Computed values

Compound & System & Method & Remark & Bader charge of the reacting Hf atom at the transition state [e] & Bader charge of the reacting H atom at the transition state [e] \\
\hline
amorphous HfO2 with 6.7×10¹⁴ OH/cm² & reaction C4H12NOSi* + H2O → C4H13NOSi + OH* at a full inhibitor layer of bis(dimethylamino)dimethylsilane (bound by SiMe2(NMe2)2 + H* → SiC4H12N* + C2H7N; 1.7 per nm²), 1.19 nm² cell & r²SCAN+rVV10 & one patch of a glass that a learned potential made & 2.75 & 0.63 \\